DFT results

r2SCAN gives Y4Ga6Al7 (space group Im-3m) an Y 4d partial density of states at the Fermi level per eV per Y atom of 0.46, a Ga 4s partial density of states at the Fermi level per eV per Ga atom of 0.083, a Ga 4p partial density of states at the Fermi level per eV per Ga atom of 0.29 and an Al 3p partial density of states at the Fermi level per eV per Al atom of 0.17. r2SCAN predicts that tetragonal Y2Sc2Sn2C (space group #139) has an absorptance averaged over the solar spectrum in the opaque limit of 53 %, a visible light transmission (VLT) through a 10 nm film of 26 %, a hyperbolic window width of 0.00 eV and a mean imaginary part of the interband dielectric function from 800 to 2500 nm of 19. r2SCAN+rVV10 gives trigonal CuGaTe2 (space group #156) a NN Cu–Te separation of 2.53 Å and a NN Ga–Te separation of 2.55 Å. r2SCAN gives orthorhombic Ca2Mg5Au3 (space group #36) a shear modulus of 19.7 GPa, a modulus of elasticity in tension of 52.7 GPa, a ν of 0.34, a density of 5.85 g/cc, a bulk modulus of elasticity of 53.0 GPa and a universal anisotropy index A^U of 0.98.